{"compound": "Mo2SiO6", "space_group": "P4_2/mnm", "method": "r2SCAN", "mass density [g/cm³]": 5.89, "decomposition energy ΔEd (compound minus competing phases) [meV/atom]": 74, "atomisation energy per atom [eV/atom]": 6.00, "DOS at the Fermi level [per eV per atom]": 0.10}
{"compound": "Nb2S3", "space_group": "P2_1/m", "method": "r2SCAN+rVV10", "mass density [g/cm³]": 5.23, "atomisation energy per atom [eV/atom]": 5.84, "DOS at the Fermi level [per eV per atom]": 0.477, "measured": "Nb2S3 (phase not stated): density = 5.9 g/cm³ (pycnometry)"}
{"compound": "NbPO5", "space_group": "C2221", "method": "r2SCAN", "mass density [g/cm³]": 4.34, "atomisation energy per atom [eV/atom]": 5.86}
{"compound": "VMnH4", "space_group": "R-3m", "method": "r2SCAN", "mass density [g/cm³]": 4.48, "atomisation energy per atom [eV/atom]": 3.04, "DOS at the Fermi level [per eV per atom]": 0.285}
{"compound": "Ca5CAs2", "space_group": "R-3m", "method": "r2SCAN", "mass density [g/cm³]": 3.14, "decomposition energy ΔEd (compound minus competing phases) [meV/atom]": 249, "atomisation energy per atom [eV/atom]": 3.65}
{"compound": "RbBH4", "space_group": "P4_2/nmc", "method": "r2SCAN", "mass density [g/cm³]": 2.01, "decomposition energy ΔEd (compound minus competing phases) [meV/atom]": -123, "atomisation energy per atom [eV/atom]": 3.17, "measured": "RbBH4 (cubic, Fm-3m): density = 1.92 g/cm³"}
{"compound": "Ga2Si", "space_group": "Pmna", "method": "r2SCAN", "mass density [g/cm³]": 4.69, "decomposition energy ΔEd (compound minus competing phases) [meV/atom]": 52, "atomisation energy per atom [eV/atom]": 3.40, "DOS at the Fermi level [per eV per atom]": 0.21}
{"compound": "Sr3MgGeP4", "space_group": "P2_12_12_1", "method": "r2SCAN", "mass density [g/cm³]": 3.43, "decomposition energy ΔEd (compound minus competing phases) [meV/atom]": 73, "atomisation energy per atom [eV/atom]": 3.73}